Simulation summary

zero-bias MIM junction of FE HfO2(111) (Pca2_1) with Ru(0001) on both sides, 6 cation planes thick, hcp Ru strained to fit the film, abrupt single-domain model, polarization counted from cubic fluorite, polarized from bottom to top, with one O vacancy just under cation plane 3 from the bottom (by its place in the cubic fluorite), on a site that is fourfold in the bulk, one per 45 Å², neutral cell / r²SCAN+rVV10 (remark: not checked against measurements) / distance from the emptied site to the nearest O (after relaxation) 2.41 Å / distance from the emptied site to the nearest Hf (after relaxation) 2.10 Å